Calculations on the neutral carbon self-interstitial in nickel indium carbide Ni6In2C (Fm-3m, #225) (supercell of 36 atoms) with HSE06 yield a D(E) averaged from about 0.4 eV below to about 0.4 eV above EF of 0.397 states/eV per atom.

Calculations on a silicon atom occupying a niobium lattice site in niobium selenide Nb3Se4 (P63/m, #176) (on 1 of 12 sublattice sites) with optB88-vdW yield a D(E) averaged from about 0.4 eV below to about 0.4 eV above EF of 0.446 states/eV per atom.

Calculations on a lutetium atom occupying an yttrium lattice site in MgYAu4Zn2 intermetallic (R-3m, #166) (on 1 of 4 sublattice sites) with HSE06 yield a D(E) averaged from about 0.4 eV below to about 0.4 eV above EF of 0.314 states/eV per atom.

With MS0, we obtain for Mo substituting for Pd (site 1 of 2) in PtPd4Se8 (R-3m) (25% Mo) a D(E) averaged from about 0.4 eV below to about 0.4 eV above EF of 0.496 states/eV per atom.

Calculations on a neutral titanium vacancy (14-fold site) in titanium zinc nitride Ti4ZnN2 (Cmcm, #63) (supercell of 42 atoms) with r2SCAN+D3(BJ) yield a D(E) averaged from about 0.4 eV below to about 0.4 eV above EF of 0.486 states/eV per atom.

Calculations on a neutral hydrogen interstitial defect in MgIr3 intermetallic (I4/mmm, #139) (supercell of 32 atoms) with AM05 yield a D(E) averaged from about 0.4 eV below to about 0.4 eV above EF of 0.658 states/eV per atom.

With optPBE-vdW, we obtain for a neutral palladium vacancy (next to 2 Al, 6 Au and 5 Pd) in Pd6Au5Al intermetallic (Immm, #71) (supercell of 24 atoms) a D(E) averaged from about 0.4 eV below to about 0.4 eV above EF of 0.405 states/eV per atom.

Calculations on Ta4NbIr5 intermetallic (P4/mmm, #123) with PBEsol yield a D(E) averaged from about 0.4 eV below to about 0.4 eV above EF of 0.764 states/eV per atom.

With AM05, we obtain for a gold atom occupying a palladium lattice site in CdI2-type PdTe2 (on 1 of 9 sublattice sites) a D(E) averaged from about 0.4 eV below to about 0.4 eV above EF of 0.493 states/eV per atom.

With HSE06, we obtain for the zirconium gallium antimonide Zr6GaSb2 (P-62m, #189) a D(E) averaged from about 0.4 eV below to about 0.4 eV above EF of 0.309 states/eV per atom.

With r²SCAN, we obtain for a neutral yttrium vacancy (20-fold site) in Y3Zn2Al7 intermetallic (R-3m, #166) (supercell of 48 atoms) a D(E) averaged from about 0.4 eV below to about 0.4 eV above EF of 0.300 states/eV per atom.

Calculations on Ir8Rh2Co intermetallic (C2/m, #12) with PBEsol yield a D(E) averaged from about 0.4 eV below to about 0.4 eV above EF of 1.090 states/eV per atom, a spin polarisation in the vicinity of the Fermi level of 0.67 % and a maximum local spin moment of 0.560 Bohr magnetons.